| compound | space group | method | result |
|---|---|---|---|
| Ni15NbSi4 | P4/mmm | r2SCAN | mean Bader charge (Nb) 1.28 e; mean Bader charge (Ni) -0.20 e; mean Bader charge (Si) 0.42 e |
| Cd2MgLa | Fm-3m | r2SCAN | mean Bader charge (La) 1.24 e; mean Bader charge (Mg) 1.34 e; mean Bader charge (Cd) -1.29 e |